{"compound": "ScTi3", "space_group": "Cmcm", "system": "(001) surface, 4.7 Å film", "method": "MACE-MPA-0 (machine-learned potential)", "surface formation energy [J/m²]": 1.4}